DFT results

Formula & Case & Functional & Remark & Φ [eV] & Φ(modified) − Φ(unmodified) [eV] \\
\hline
clean Al(110) surface after uptake of 6.7 Br atoms/nm² & simulation cell with a 0.90 nm² cross-section parallel to the surface & RPBE//r²SCAN+rVV10 & r2SCAN+rVV10 missed its lab check on level shifts & 4.82 & 0.79 \\